Calculated properties

Formula; Symmetry; Theory; Result
CaBeSiO4; I-4; r2SCAN meta-GGA; volume 11.9 Å³/atom
Sr-Ca compound SrCa; P-3m1; r²SCAN+rVV10; net moment 0.12 μB/atom
AgPtO3 (silver platinum oxide); Fd-3m; r2SCAN meta-GGA; "largest atomic moment 0.20 μB; magnetisation 0.18 T; size of the spin polarisation at Fermi level 96 %; lead of parallel spins over the best other order 12 meV per magnetic atom"
BaCu2F8; I422; r2SCAN meta-GGA; volume 16.2 Å³/atom